Hg4SSe2Te (No. 65) (in the Eu4SSe2Te lattice) was studied in GGA-PBEsol, where its density of electronic states g(E) within roughly 0.2 eV on either side of the Fermi level equals 0.651 states/eV per atom.

Within rev-vdW-DF2, IrSe2 (iridium diselenide) (No. 136) is found to have a density of electronic states g(E) within roughly 0.2 eV on either side of the Fermi level of 1.151 states/eV per atom.

La2CaGeO (No. 123) (in the CaLa2SnO lattice) was studied in WC, where its density of electronic states g(E) within roughly 0.2 eV on either side of the Fermi level equals 0.865 states/eV per atom.

PtWZr6 (No. 139) was studied in DFT-LDA, where its density of electronic states g(E) within roughly 0.2 eV on either side of the Fermi level equals 1.161 states/eV per atom.

SnHfSe3Te (No. 156) was studied in DFT-LDA, where its density of electronic states g(E) within roughly 0.2 eV on either side of the Fermi level equals 0.144 states/eV per atom.

GaHf2C (No. 160) was studied in GGA-PBEsol, where its density of electronic states g(E) within roughly 0.2 eV on either side of the Fermi level equals 0.273 states/eV per atom, its Fermi-surface average of vF equals 5.869 10⁵ m/s, its isotropic shear modulus μ (Hill approximation) equals 103.0 GPa, its Hill-averaged Young's modulus equals 250.3 GPa, its direction-averaged Drude plasma frequency equals 4.062 eV and its Drude plasma frequency for light polarized in the basal plane equals 4.824 eV.

Within r2SCAN+rVV10, Zr3IrAu2Zn3 (P-62m) is found to have a density of electronic states g(E) within roughly 0.2 eV on either side of the Fermi level of 0.571 states/eV per atom.

Ti2NbGe2Si4 (C222) was studied in optPBE-vdW, where its density of electronic states g(E) within roughly 0.2 eV on either side of the Fermi level equals 0.334 states/eV per atom.

trigonal barium disilicide (No. 164) was studied in DFT-LDA, where its density of electronic states g(E) within roughly 0.2 eV on either side of the Fermi level equals 0.374 states/eV per atom and its Fermi-surface average of vF equals 5.799 10⁵ m/s.

Pt2W (No. 71) (ε_biax = +2% in the (001) plane) was studied in PBEsol+SOC, where its density of electronic states g(E) within roughly 0.2 eV on either side of the Fermi level equals 0.577 states/eV per atom and its Fermi-surface average of vF equals 5.102 10⁵ m/s.

InTiHf3 (No. 44) (uniaxial strain ∥ [100]: +3%, transverse dimensions constant) was studied in N12, where its density of electronic states g(E) within roughly 0.2 eV on either side of the Fermi level equals 1.303 states/eV per atom, its ΔE vs. the undeformed cell equals 8.297 meV/atom and its uniaxial stress (tension positive) equals 4.553 GPa.

Within LAK, Pb2BeS3 (No. 71) is found to have a density of electronic states g(E) within roughly 0.2 eV on either side of the Fermi level of 0.038 states/eV per atom.

Within mBEEF, AlPdSrBa (No. 160) is found to have a density of electronic states g(E) within roughly 0.2 eV on either side of the Fermi level of 0.958 states/eV per atom and a Fermi-surface average of vF of 3.111 10⁵ m/s.

Within r²SCAN, Ir4CaSrGe4 (No. 65) is found to have a density of electronic states g(E) within roughly 0.2 eV on either side of the Fermi level of 0.250 states/eV per atom.

AlSnMg6 (No. 123) (in the Mg6GaAl lattice) was studied in optB88-vdW (remark: doubtful: the k-mesh, or the interpolation on it, may be too coarse), where its density of electronic states g(E) within roughly 0.2 eV on either side of the Fermi level equals 0.413 states/eV per atom.

La2ZnGe (Fm-3m) was studied in HSE, where its density of electronic states g(E) within roughly 0.2 eV on either side of the Fermi level equals 0.499 states/eV per atom, its Fermi-surface average of vF equals 5.012 10⁵ m/s, its isotropic shear modulus μ (Hill approximation) equals 29.49 GPa, its Hill-averaged Young's modulus equals 75.60 GPa, its elastic constant C11 equals 84.44 GPa and its elastic constant C12 equals 44.36 GPa.

Within r²SCAN, CoRuVSi3 (No. 160) (under an applied pressure of 12 GPa) is found to have a density of electronic states g(E) within roughly 0.2 eV on either side of the Fermi level of 0.582 states/eV per atom.

Within rVV10, GeSc2STe3 (No. 160) ((0001)-plane biaxial strain: +1%, cell clamped out of plane) is found to have a density of electronic states g(E) within roughly 0.2 eV on either side of the Fermi level of 0.278 states/eV per atom, a ΔE vs. the undeformed cell of 1.749 meV/atom and an avg. in-plane stress (+ = tension) of 1.016 GPa.

Within r²SCAN, Zr5Al (Cmmm) is found to have a density of electronic states g(E) within roughly 0.2 eV on either side of the Fermi level of 1.032 states/eV per atom.

Within rev-vdW-DF2, Hf4RhCd (P4/mmm) is found to have a density of electronic states g(E) within roughly 0.2 eV on either side of the Fermi level of 0.654 states/eV per atom.

Within HISS+SOC, Al2AgV (No. 123) is found to have a density of electronic states g(E) within roughly 0.2 eV on either side of the Fermi level of 0.200 states/eV per atom.

When SrRuO3 (perovskite, Pnma) is measured, the ordered moment is 1.4 μB (for Ru, neutron diffraction). Within HSE, SrRuO3 (Imma) is found to have a density of electronic states g(E) within roughly 0.2 eV on either side of the Fermi level of 0.175 states/eV per atom, a spin polarisation in the vicinity of the Fermi level of -100 % and a maximum atom-resolved spin moment of 1.262 μ_B.

Within rev-vdW-DF2, NbTa (No. 227) is found to have a density of electronic states g(E) within roughly 0.2 eV on either side of the Fermi level of 1.416 states/eV per atom and a Fermi-surface average of vF of 5.400 10⁵ m/s.

Within HSE, Al3MoSc2 (No. 166) is found to have a density of electronic states g(E) within roughly 0.2 eV on either side of the Fermi level of 0.524 states/eV per atom.